Calculated properties

With r²SCAN on HSE06 geometries, we obtain for Os on Si's site in 4H-SiC (space group P63mc) (4H polytype, charge -1, spin 1/2, on the hexagonal site of Si, about Cs symmetry, nucleus: C with 3 Si at 1.85 to 1.88 Å and 1 Os at 2.00 Å, 2.0 Å from the atom with the most spin, mean of 2 alike) a spin density integrated over the atom's Voronoi cell of 0.037 electrons.
Calculations on the Ti–Zr complex (Ti_Hf–Zr_Hf) in ferroelectric orthorhombic HfO2 (charge -2, spin 1, about C1 symmetry, nucleus: Zr with 7 O at 2.03 to 2.35 Å, part of the defect, 3.67 Å from the atom with the most spin) with DD-PBE0 on HSE06 geometries (remark: the electron may be partly the host's own) yield a spin density integrated over the atom's Voronoi cell of 0.013 electrons.
Calculations on Au on Si's site next to Sb on Si's site in diamond cubic Si (space group Fd-3m) (charge 0, spin 1, about C3v symmetry, nucleus: Si with 4 Si at 2.36 Å, 7.69 Å from the atom with the most spin, mean of 6 alike) with hybrid DFT (HSE06) (remark: the ground state is unsure) yield a spin density integrated over the atom's Voronoi cell of 0.014 electrons, a l = 0 projected spin population in the atom's PAW sphere of 0.001 electrons, a spin-up minus spin-down p occupation in the atom's PAW sphere of 0.006 electrons and a d contribution to the site's PAW-sphere spin magnetisation of 0.001 electrons.